{"compound": "HfTiO4", "space_group": "I-4m2", "system": "(100) surface, 3.9 Å film", "method": "PBEsol+U", "electron affinity χ [eV]": 3.47}
{"compound": "Ba2SrZr2SnO9", "space_group": "No. 65", "method": "PBE", "remark": "doubtful", "directionally averaged hole effective mass (harmonic mean) [m_0]": 1.264}
{"compound": "ordered Na0.75Li0.25H", "space_group": "No. 221", "method": "PBE", "average electron effective mass [m_0]": 0.65}
{"compound": "Ag3AsS4", "space_group": "No. 215", "system": "Bi_As defect, on 1 of 4 sublattice sites", "method": "PBE", "substitutional energy [eV]": 0.11}
{"compound": "B19 Mg0.5Cd0.5(110)", "system": "4.1 Å thick film", "method": "LDA", "remark": "doubtful: it includes the strain energy of another functional's geometry", "surface energy σ [J m⁻²]": 0.89}
{"compound": "hexagonal GaP(11-20)", "system": "3.8 Å thick film", "method": "PBEsol+D3(BJ)", "electron affinity χ [eV]": 3.93, "experiment": "GaP (cubic, F-43m): electron affinity 4 eV"}
{"compound": "ordered Sn0.25Si0.25Ge0.5(11-20)", "space_group": "No. 160", "system": "H-capped slab of thickness 8.2 Å", "method": "PBE", "E_vac − E_VBM [eV]": 4.61}
{"compound": "ScInSi2O7", "space_group": "No. 5", "method": "PBEsol", "lattice parameter a [Å]": 6.571, "unit cell dimension b [Å]": 8.582, "lattice parameter c [Å]": 4.717, "conventional unit cell angle β [deg]": 102.7}
{"compound": "ordered GaTe0.5Se0.5", "space_group": "No. 8", "method": "PET-OMat-S+D3(BJ) (machine-learned potential)", "remark": "without LO-TO splitting", "highest optical phonon frequency at Γ [cm⁻¹]": 288}
{"compound": "In3Al5GaN9", "space_group": "No. 8", "system": "near configuration", "method": "rSCAN", "remark": "doubtful: it includes the strain energy of another functional's geometry", "E_int of the pair (< 0 for attraction) [eV]": 0.014}
{"compound": "WMo5", "space_group": "No. 10", "method": "PBEsol", "lattice parameter a [Å]": 2.715, "unit cell dimension b [Å]": 4.438, "lattice parameter c [Å]": 7.668, "conventional unit cell angle β [deg]": 90.07}
{"compound": "Si5C3", "space_group": "No. 215", "system": "C_i⁰ defect, 32-site supercell", "method": "AM05", "total spin moment per cell [μB]": 2, "max. atomic spin moment ms [μB]": 0.227}